{"compound": "Hf6Zr2C4N", "space_group": "C2/m", "method": "DFT-r2SCAN", "ΔEf [eV atom⁻¹]": -1.05}
{"compound": "Ti2Ga5", "space_group": "#127", "method": "PBEsol+D3(BJ)+SOC", "remark": "doubtful: it includes the strain energy of another functional's geometry", "ΔEf [eV atom⁻¹]": -0.45}
{"compound": "Hf3ZrSe6", "space_group": "#148", "method": "DFT-r2SCAN", "ΔEf [eV atom⁻¹]": -1.48}
{"compound": "Ti2TaCo3", "space_group": "#123", "method": "SevenNet-l3i5 (machine-learned potential)", "ΔEf [eV atom⁻¹]": -0.32}
{"compound": "La4ZnCdAs8", "space_group": "#121", "method": "PET-MAD-S 1.6 (machine-learned potential)", "ΔEf [eV atom⁻¹]": -1.07}
{"compound": "Si3C2Ge", "space_group": "#31", "method": "DFT-r2SCAN", "ΔEf [eV atom⁻¹]": 0.05}
{"compound": "CuInTeS", "space_group": "#1", "method": "DFT-PBEsol", "ΔEf [eV atom⁻¹]": -0.32}
{"compound": "V7Ge", "space_group": "#139", "method": "PET-MAD-S 1.6 (machine-learned potential)", "ΔEf [eV atom⁻¹]": -0.16}
{"compound": "Cs2RhF4Cl2", "space_group": "#139", "method": "WC", "remark": "doubtful: it includes the strain energy of another functional's geometry", "ΔEf [eV atom⁻¹]": -2.07}
{"compound": "RaI4", "space_group": "#2", "method": "PET-MAD-S 1.6 (machine-learned potential)", "ΔEf [eV atom⁻¹]": -1.37}
{"compound": "SnGeZrF8", "space_group": "Cm", "method": "r2SCAN+rVV10", "remark": "doubtful: it includes the strain energy of another functional's geometry", "ΔEf [eV atom⁻¹]": -3.08}
{"compound": "Ta2NbB4", "space_group": "#1", "method": "DFT-r2SCAN", "ΔEf [eV atom⁻¹]": -0.83}